Computed values

Crystal & Space group & System & Theory & Remark & Result \\
\hline
wurtzite AlN & P63mc & Mg on Al's site next to Y on Al's site, charge -1, atom: Y with 5 N at 2.12 to 2.90 Å, part of the defect & HSE06 ΔSCF on r2SCAN geometries & such values missed their lab check, which had only other elements & ΔE$_B$(Y 3d) relative to Y_Al (q = 0) -0.66 eV \\
HfZrO$_4$ & Pc & F–C defect pair (FO–CO), polar orthorhombic phase, Hf and Zr in alternate (001) planes, charge 0, spin 1/2, on the O site with 1 Hf and 2 Zr at a mean 2.11 Å and the O site with 2 Hf and 2 Zr at a mean 2.19 Å, about C1 symmetry, nucleus: F with 2 Zr at 2.20 to 2.28 Å, 1 Hf at 2.26 Å and 1 O at 2.44 Å, part of the defect, 2.82 Å from the atom with the most spin & HSE06 & this charge is never the stable one & site spin magnetisation (Voronoi-cell integration) 0.001 electrons \\
Mo(NH$_3$)(PF$_3$)$_2$* → Mo(PF$_3$)$_2$* + NH$_3$* on the Mo/N-terminated β-Mo$_2$N(001) surface & - & - & harmonic transition-state theory on optB88-vdW//rev-vdW-DF2 & the same calculation in rev-vdW-DF2 missed its lab check on barriers & log10 k$_f$(200 °C) in s⁻¹ 5.8; log10 k$_f$(300 °C) in s⁻¹ 7.1; log10 k$_f$(400 °C) in s⁻¹ 8.1 \\
Cu at the Σ9 (114)[1-10] symmetric tilt grain boundary in bcc W & - & one solute atom per 0.85 nm² & RPBE & only its sign in r2SCAN was checked against measurements & Rice-Wang change in cleavage work per impurity atom (negative when embrittling), impurity at its minimum-energy site on either cleaved surface -1.17 eV \\
initially bare Ge(100), with buckled dimers (p(2×2)), then modified (added HCl: 0.8 per nm²) & - & recoil ejection of GeCl from the surface, kick along the outward normal to the group GeCl as a whole, which has 3 Ge-Ge bonds to the surface and whose Ge lies 2.04 Å below the highest atom, 1.28 nm² cell at 0 K & r2SCAN & Bader's method divides the host's own bonds unreliably & Bader effective charge of the struck germanium atom before momentum transfer 0.45 e; pre-recoil average Bader net charge of the germanium atoms bonded to it 0.05 e \\
clean (100) surface of TiN & - & O atom (in CO; bonded to C) of the adsorbed product of the step CCTBA → CO* + C11H10Co2O5* (CCTBA dissociates at its Co-C bond), surface concentration Γ = 0.86 nm⁻² & PBEsol ΔSCF on r2SCAN+rVV10 geometries & its lab check passed, but had no case like this; the product may have lower forms & O 1s core-level binding energy (CLBE, Fermi-level reference, aligned to one measured peak) 533.21 eV \\
amorphous gallium zinc oxide with an atomic Ga:Zn ratio of 1:2 & - & Zn atom (bonded to 4 O; 3.70 Å from the defect) at an O vacancy with one H 2.8 Å away (charge -1; as H on metal; the missing O was bonded to 3 Ga; the metals nearest to the vacant site are Ga at 1.5 Å, Ga at 1.6 Å, Ga at 2.5 Å, Zn at 3.3 Å and Zn at 3.7 Å) & LAK on r2SCAN geometries & such values missed their lab check; a learned potential made the glass; metals trap two of the electrons, and in HSE06 such forms are almost never as stable as charge +1 & ⁶⁷Zn NQCC (C_Q) 12.4 MHz \\
fluorinated wurtzite ZnO(0001), with 5.6 bridging F per nm² & - & recoil ejection of F from the surface, kick along the outward normal to the F atom, which has 3 F-Zn bonds to the surface and lies 0.01 Å below the highest atom, 1.08 nm² cell at 0 K, one trajectory after a recoil of 5.553 eV & r2SCAN molecular dynamics & the fragment may still share charge with the slab where its flight was stopped & upward displacement of the F atom at 7.32 fs 0.54 Å; upward displacement of the F atom at 15.45 fs 1.07 Å; upward displacement of the F atom at 23.26 fs 1.51 Å; upward displacement of the F atom at 34.26 fs 2.05 Å; upward displacement of the F atom at 46.98 fs 2.58 Å \\
alpha-quartz SiO2 & P3221 & Sn on Si's site next to interstitial Li, charge 0, spin 1/2, about C1 symmetry, nucleus: O with 1 Si at 1.60 Å, 1 Li at 1.83 Å and 1 Sn at 2.11 Å, 2.11 Å from the atom with the most spin & PBEsol on HSE06 geometries & the sign means little, as η is near 1 & quadrupolar coupling constant χ of oxygen-17 3.11 MHz \\
zinc at a coherent Σ3 (111)[1-10] twin boundary in face-centered cubic rhodium & - & solute in place of Rh, solute density per area 1.33 nm⁻² & LAK + Landauer transport & the same calculation in r2SCAN missed its lab check on pure metals' clean boundaries; may not be converged & solute-induced increase in specific grain boundary resistance 0.0744 fΩ m²; area-specific resistance 0.142 fΩ m²; ⟨R⟩, average electron reflection probability 24.1 %; Landauer conductance per unit area 1.700 ×10¹⁵ S/m² \\
monoclinic HfO$_2$ & P2$_1$/c & substitutional Fe impurity at the Hf site (FeHf), q=-2, 4 unpaired e⁻, no carrier–phonon scattering, n$_{def}$ = 1×10²⁰ cm⁻³, a<b<c & r2SCAN + T-matrix and Boltzmann transport & this method missed its lab check on dopants that give free carriers; the defect's scattering is probably a little low; leaves out scattering by the defect's spin or reorientation; the host's anharmonic force constants fit less well than usual & lattice contribution to the thermal conductivity parallel to a at room temperature 11.3 W/(m K); lattice thermal conductivity along the b axis at room temperature 12.5 W/(m K); lattice thermal conductivity perpendicular to the ab plane at room temperature 9.75 W/(m K) \\
free-standing TiO$_2$(110) thin film (rutile, P42/mnm, 4 cation layers) & - & 2×1 lateral cell, per face 1 × 3 O taken out and 1 × 2 N put in their place, per 38 Å² cell & r2SCAN+rVV10 & the same calculation in HSE06 missed its lab check; the k-mesh can miss a band edge & ionisation energy from the bulk band edge (mean of both faces) 6.56 eV \\
intermediate in the aqueous cleavage of the Si-O bond of Si(OH)2-O in the ring Si(OH)2O(SiH2O) (a cluster model of strained SiO2) by HF with H3PO4 & - & 3 further explicit waters, etchant at 1 mol/L, its parts already together, associative path; at this point: adduct & ωB97M-V/SMD//B3LYP-D4 & - & Si–O(leaving group) Wiberg bond index 0.41; IAO partial charge of the central Si 1.91 e; IAO partial charge of the leaving oxygen atom -1.01 e; Si–F Wiberg index for the newly created bond 0.54 \\
CH$_3$C(CH)NH$_2$* → CH$_3$C(C)NH$_2$* + H* on Pt(111) & - & - & rev-vdW-DF2 & - & TS C···H distance (bond cleavage) 1.41 Å; magnitude of the imaginary frequency at the transition state in the rigid-slab approximation 547 cm^-1; q$_{ads}$(TS), net Bader charge 0.21 e; zero-point energy correction to the forward activation energy -0.15 eV \\
cubic InP & F-43m & Si–P defect pair (SiIn–PIn), most stable configuration of each charge state & DD-r2SCAN & - & minimum principal component of the elastic dipole tensor, charge state +1, Fermi level at the valence band maximum (positive for expansion) -17.9 eV; middle eigenvalue of the elastic dipole tensor, charge state +1, E$_F$ at the valence band maximum (positive for lattice expansion) -16.8 eV; P$_1$ in the +1 charge state for E$_F$ = E$_v$ (elastic dipole principal values ordered P$_1$ ≥ P$_2$ ≥ P$_3$, positive for dilatation of the crystal) 1.7 eV \\
aqueous-phase silicon–nitrogen bond hydrolysis assisted by H$_3$PO$_4$ in silicon nitride modeled as the Si(NHSiH$_3$)$_2$(NH$_2$)-NHSiH$_3$ cluster & - & extra explicit waters: 3, etchant: 1 M, mechanism: associative & r2SCAN-D4/SMD//B3LYP-D4 & this method missed its lab check; the change with temperature is unreliable; another of the molecules may react from a side branch more easily; ωB97M-V's Si-N barriers are far below those from measured etch rates & common logarithm of the transition-state theory (TST) rate per bond per second in 1 molar etchant at 80 °C 6.4 \\